DFT results

Crystal & Symmetry & System & Functional & Remark & Result \\
\hline
MgAg2TeSe4 & P2/m & - & r2SCAN meta-GGA & - & mean density of states in a window of roughly ±0.4 eV centred on E$_F$ 0.262 states/eV per atom; energy per atom referenced to the Imma-ordered phase with 46% unlike pairs 0.146 meV atom⁻¹ \\
Ir$_4$CrV$_3$Ti$_8$ & Pm$\bar{3}$m, No. 221 & - & OFR2 & doubtful: it includes the strain energy of another functional's geometry & heat of formation -0.59 eV atom⁻¹ \\
NiCa$_2$O$_4$ & I4/mmm, No. 139 & spins ferromagnetic & DFT (PBEsol) & - & cell volume per atom 11.2 Å^3/atom \\
HgIr$_7$ & Fm$\bar{3}$m, No. 225 & on the lattice of Ir7In & SG4 & - & K$_0$ 355 GPa \\